When Rb3TbY2Te6 (C2/m, no. 12) is calculated with r2SCAN+rVV10, the E_form is -1.7 eV/atom.
We ran r²SCAN on Ba2Mg3Zn (R-3m) and found that its E_form is -0.1 eV/atom.
When orthorhombic copper(II) tantalate is calculated with r²SCAN, the E_form is -2.6 eV/atom.
We ran r²SCAN on Sc3RhZn (Cmcm) and found that its E_form is -0.5 eV/atom.
We ran r²SCAN on Y12Co5In (Immm, no. 71) and found that its E_form is -0.2 eV/atom.
We ran r²SCAN on YScF6 (Fm-3m, no. 225) and found that its E_form is -4.3 eV/atom.
We ran r²SCAN on K2NaSnF8 (P2/m, no. 10) and found that its E_form is -2.7 eV/atom.
We ran r2SCAN+U+rVV10 on Mn3SnBr8 (R-3m) and found that its E_form is -1.1 eV/atom.
We ran r²SCAN on Mn3Fe2SiC (Cmcm, no. 63) and found that its E_form is -0.1 eV/atom.
When ThOs4P12 (Im-3) is calculated with r²SCAN, the E_form is -0.7 eV/atom.
We ran r²SCAN on Li5Mg7 (C2/m, no. 12) and found that its E_form is 0.0 eV/atom.
We ran r²SCAN on Mn5Ru3 (Cmmm, no. 65) and found that its E_form is -0.1 eV/atom.
When K2CaCdSb2 (P-4m2) is calculated with r2SCAN+rVV10, the E_form is -0.8 eV/atom.
We ran r²SCAN on CaSnN2 (I-42d, no. 122) and found that its E_form is -0.6 eV/atom.
We ran r2SCAN+rVV10 on CsPd2Cl8 (P2/m) and found that its E_form is -0.9 eV/atom.
When PtIn3 (Cmcm, no. 63) is calculated with r²SCAN, the E_form is -0.4 eV/atom.
We ran r²SCAN on Mn2Al5Ge5 (Cmcm, no. 63) and found that its E_form is 0.0 eV/atom.
When TiPdSi (Pnma, no. 62) is calculated with r²SCAN, the E_form is -0.9 eV/atom.
When LaHfTaN3 (P21/m) is calculated with r²SCAN, the E_form is -1.6 eV/atom.
When Pr2AlGe6 (C2/m) is calculated with r²SCAN, the E_form is -0.5 eV/atom.
We ran r²SCAN on BaZn2Al4 (Cmmm, no. 65) and found that its E_form is -0.2 eV/atom.
We ran r2SCAN+rVV10 on Be2ICl3 (Cm) and found that its E_form is -1.4 eV/atom.
When YHf2Pd9 (P4/mmm, no. 123) is calculated with r²SCAN, the E_form is -0.9 eV/atom.
When Ba3Ga2Ge3 (Cmcm) is calculated with r²SCAN, the E_form is -0.6 eV/atom.